First-principles data

La6IrTe2 in P-62m was studied in r²SCAN+rVV10, where its volume equals 30.4 Å³/atom.